Sn in place of one Ru atom 0.8 Å below the stepped Ru(10-15) surface was studied in RPBE on rescaled rev-vdW-DF2 geometries (remark: the same calculation in rev-vdW-DF2 missed its lab check on pure metals), where its substitution energy (Sn taken from solid α-Sn, Ru returned to solid Ru) equals -1.28 eV and its segregation energy (from the like site 3.9 Å deep, negative if this site is favored) equals -1.98 eV. Butanal adsorbed on β-Si3N4(0001) with 6.0 OH and 6.0 NH per nm² (1.50 nm² cell, gas at 10 Pa) was studied in transition-state theory on optB88-vdW//r2SCAN+rVV10 (remark: not checked against measurements; the slab has a lower form), where its log10 of the equilibrium fractional coverage by the intact molecule, ignoring reactions (250 °C) equals -5.3. Within GGA-PBEsol, the CsCl-type ScAl 1/2[1 -1 1](3 1 0) antiphase boundary (remark: not checked against measurements) is found to have an antiphase boundary energy of 0.711 J/m². the H-terminated Si(111) surface, one H atop each top Si atom, after F substitution of 5.2 H nm⁻² (1.15 nm² cell) was studied in r2SCAN+rVV10, where its number of broken back bonds in the cell equals 0.0.